First-principles data

* intermetallic Au2CoSn (Fm-3m): r²SCAN (remark: not the ground state; doubtful) lowest optical-branch frequency at the BZ center (negative for an imaginary mode) 80.57 1/cm
* cadmium lead oxide (Cd3Pb5O8) (Cm): r²SCAN formation enthalpy -1.2 eV atom⁻¹
* calcium nickel arsenide (Ca2Ni3As) (R-3m): HSE calculated VBM–CBM gap 0.0 eV
* Ge2Sn3ZnO6 (P4mm), at 0.5 GPa: evGW@r2SCAN calculated direct gap Eg,dir 1.895 eV
* intermetallic Nb3W4Mo (P4/mmm), -3% axial strain in the [110] direction: TPSS reflectivity at 589 nm 58.92 %, absorption index k at 589 nm 3.720, refractive index n (λ = 193 nm) 1.006, absorption index k at 193 nm 3.182
* RuCoNiSi6 (Imm2), at 9 GPa: GGA-PBEsol V/N 13 Å3/atom
* francium chromium telluride (FrCrTe2) (R-3m): r²SCAN (remark: doubtful) directional harmonic mean hole mass ⟨1/mh*⟩⁻¹ 0.419 mₑ
* CdGa4P4Se (R3m): AK13 directional harmonic mean hole mass ⟨1/mh*⟩⁻¹ 0.355 mₑ